Calculated properties

Crystal; Symmetry; Case; Method; Remark; Result
rutile GeO2; P42/mnm; Ga on Ge's site next to N on O's site; PBE0; Ga_Ge–N_O(+3) has rearranged away from the named sites; (3+/-) thermodynamic transition level above the valence band edge 1.53 eV
La3WO6(BO3); P6_3, hexagonal; (10-10) slab, outermost layer 2 O, subsurface O; DFT-r2SCAN; -; "occupied surface-state energy relative to the VBM 0.52 eV; direction-averaged surface stress (tensile positive) 0.2 N/m"